Simulation summary

[r²SCAN+rVV10] KSrPuBr6 (P-31c): closest Pu–Br contact distance = 2.88 angstrom, closest Sr–Br contact distance = 3.03 angstrom, closest K–Br contact distance = 3.25 angstrom
[r2SCAN meta-GGA] Y3Zn3Al8 (Immm): closest Zn–Al contact distance = 2.55 angstrom, first-neighbor distance r(Al–Al) = 2.59 angstrom, closest Y–Zn contact distance = 3.09 angstrom, closest Y–Al contact distance = 3.13 angstrom